Computed values

Ba2SrTi3O9 in P4/mmm by revPBE (remark: doubtful: it includes the strain energy of another functional's geometry) => formation enthalpy -3.06 eV per atom
Ta₃MoSe₈, ultrathin sheet by LDA => formation enthalpy -0.72 eV per atom
NaCrMnO4 in Pnma by PBE+U => formation enthalpy -2.09 eV per atom
MgGeN₂ in R3m by MACE-MPA-0+D3(BJ) (machine-learned potential) => formation enthalpy -0.55 eV per atom
PdCo5 in P-6m2 by GGA-PBE => formation enthalpy 0.06 eV per atom
Co₆Ir in P3̄m1 by LDA (remark: doubtful: it includes the strain energy of another functional's geometry) => formation enthalpy 0.08 eV per atom
CuCa₂GaSe₄ in I4̄2m by PBEsol+D3(BJ) => formation enthalpy -0.96 eV per atom
YScIn₂N₄ in Imma, Imma order with 46% unlike pairs by SCAN (remark: doubtful: it includes the strain energy of another functional's geometry) => formation enthalpy -0.99 eV per atom